OsGe (P2_13, No. 198) by HSE06 -> calculated minimum direct band gap 0.99 eV, calculated Eg (with SOC) 0.54 eV
CsMg4P3 (P4/mmm, No. 123) by HSE06 -> calculated minimum direct band gap 2.17 eV, calculated Eg (with SOC) 2.05 eV
Ga7Te10 (R32, No. 155) by HSE06 -> calculated minimum direct band gap 1.62 eV
AgMg2GaTe4 (I-42m, No. 121) by HSE06 -> calculated minimum direct band gap 2.13 eV, calculated Eg (with SOC) 1.90 eV